Simulation summary

monoclinic ZrO2 in P21/c, Rh on Zr's site, charge +1, spin 1, about C1 symmetry, nucleus: O with 4 Zr at 2.14 to 2.29 Å, 3.71 Å from the atom with the most spin | HSE06 | ¹⁷O HFC principal value Aii (lowest in magnitude): -0.77 MHz | ¹⁷O A-tensor eigenvalue of intermediate magnitude: -1.00 MHz | largest-magnitude principal value of the ¹⁷O hyperfine tensor: -3.87 MHz | A_iso^core(¹⁷O): 0.79 MHz
α-aluminum(III) oxide in #167, Cd atom occupying an Al lattice site (Cd_Al), charge 0, spin 1/2, about C1 symmetry, nucleus: O with 3 Al at 1.83 to 1.97 Å and 1 Cd at 2.03 Å, 4.11 Å from the atom with the most spin | HSE06 | ¹⁷O HFC principal value Aii (lowest in magnitude): 9.37 MHz | ¹⁷O A-tensor eigenvalue of intermediate magnitude: 9.49 MHz | largest-magnitude principal value of the ¹⁷O hyperfine tensor: -106 MHz | A_iso^core(¹⁷O): 32.2 MHz
hafnium(IV) oxide (HfO₂) in #29, Sc atom occupying a Hf lattice site (Sc_Hf), charge 0, spin 1/2, about C1 symmetry, nucleus: O with 3 Hf at 2.04 to 2.16 Å, 2.74 Å from the atom with the most spin | HSE06 (remark: a lower, rearranged state exists; the electron may be partly the host's own) | ¹⁷O HFC principal value Aii (lowest in magnitude): -0.47 MHz | ¹⁷O A-tensor eigenvalue of intermediate magnitude: -0.58 MHz | largest-magnitude principal value of the ¹⁷O hyperfine tensor: -14.8 MHz | A_iso^core(¹⁷O): 3.76 MHz